Computed values

Crystal, Symmetry, Case, observed, Theory, Remark, Result
PdNi2, Immm, "(100) surface, 6.6 Å film", -, PET-OMat-S (machine-learned potential), -, specific surface energy 2.0 J m-2
CdTe, -, -, band gap 1.56 eV (bulk), HSE06@PBE, -, computed smallest direct gap 1.558 eV
CuAlSiSe4, "I-4, tetragonal", "Cu(Si)^{0} defect, supercell of 35 atoms", -, HSE06, -, computed maximum gap around the Fermi energy 1.764 eV; computed gap between the highest occupied and lowest unoccupied levels 0.595 eV; maximum local spin moment 0.371 Bohr magnetons
Ga2AlP3, "I-4m2, tetragonal", "(100) slab, thickness t = 3.9 Å", -, r2SCAN, -, E_vac − E_VBM 6.0 eV
SnGeSeTe, "R3m, rhombohedral", "Sn(Ge)^{0} defect, 28-atom host supercell, chemical potentials taken from the elemental phases", -, PBEsol, doubtful, E_form -0.3 eV
RhCo2, "P-3m1, trigonal", -, -, PBE, -, volume 12 Å3/atom
Be5Cd, "R32, rhombohedral", -, -, PBEsol, -, ΔH_f 0.3 eV per atom
B33 ZrNi, "Cmcm, orthorhombic", "(001) slab, thickness t = 10.2 Å", -, PBE, -, DOS within ~0.2 eV of E_F 0.901 states/eV per atom
CdAlInTe4, "I-4, tetragonal", -, -, PBE, -, mass per unit volume 5.151 g cm⁻³; nearest-neighbor distance averaged over all atoms 2.719 Å; unit-cell parameter a 6.279 Å; unit cell dimension c 12.50 Å; average distance from In to its 4 nearest neighbors 2.854 Å; average distance from Al to its 4 nearest neighbors 2.660 Å
CoMoS2Se2, "Cm, monoclinic", "nanosheet, 1 layer thick", -, PBE, -, DOS within ~0.2 eV of E_F 0.581 states/eV per atom; spin polarization P close to the Fermi level 47.61 %; maximum local spin moment 0.673 Bohr magnetons
GeSiO4, "Cc, monoclinic", "(010) slab, thickness t = 8.9 Å", -, HSE06@PBE, -, electron affinity 3.8 eV
TiIn, Imma, -, -, WC, doubtful: it includes the strain energy of another functional's geometry, "mixing enthalpy (reference states: Ti and In, both in space group P63/mmc) -147.6 meV per atom"